{"formula": "clean NiAl(110) slab", "case": "Al atom (bonded to C and 2 Cl, and to Ni of the surface) of intact adsorbed AlMeCl2, θ = 1.08 nm⁻²", "xc": "r²SCAN ΔSCF on r²SCAN+rVV10 geometries", "remark": "its lab check passed, but had no case like this; its calibration, in a metal, may not carry over", "Al 2p3/2 XPS peak position on a Fermi-referenced binding-energy scale calibrated with one measured line [eV]": 73.31}
{"formula": "AlN (0001) face with adsorbed fluorine (F/top-layer Al atomic ratio = 0.75)", "case": "surface Al atom (bonded to F and 3 N; 1.7 Å below the adsorbate-free surface's top heavy atom; one of 4 alike) beside reacted SiCl4 (split into Cl3Si (on F) and Cl (on Al)), θ = 1.00 nm⁻²", "xc": "r²SCAN ΔSCF on r²SCAN+rVV10 geometries", "remark": "its lab check passed, but had no case like this; the slab has an unscreened polarization field; the slab's own field lowers the top's lines by roughly 0.55 eV against the substrate's; its calibration, in a metal, may not carry over; other products may be lower", "EB(Al 2p3/2) (adsorbate-free surface E_vac = 0, calibrated to one experimental line) [eV]": 79.71}
{"formula": "a-Al₂O₃ (7.2 OH/nm²)", "case": "surface Al atom (bonded to 5 O, and to F of the adsorbate; 1.8 Å below the adsorbate-free surface's top heavy atom) beside intact adsorbed SF4, θ = 0.90 nm⁻²", "xc": "PBEsol ΔSCF on r²SCAN+rVV10 geometries", "remark": "its lab check passed, but had no case like this; one small patch, and a learned potential made the glass; the surface is metastable, as it has a lower form; partly dissociated, with a bond stretched by over 18%; its calibration, in a metal, may not carry over; at best metastable, as a reacted form is lower", "EB(Al 2p3/2) (adsorbate-free surface E_vac = 0, calibrated to one experimental line) [eV]": 79.73}
{"formula": "clean RuAl(110) slab", "case": "surface Al atom (bonded to 6 Ru and 4 Al, and to Al of the adsorbate; 0.1 Å below the adsorbate-free surface's top heavy atom) beside intact adsorbed AlMe2Cl, θ = 1.00 nm⁻²", "xc": "r²SCAN ΔSCF on r²SCAN+rVV10 geometries", "remark": "its lab check passed, but had no case like this; its calibration, in a metal, may not carry over; at best metastable, as a reacted form is lower", "Al 2p3/2 XPS peak position on a Fermi-referenced binding-energy scale calibrated with one measured line [eV]": 71.73}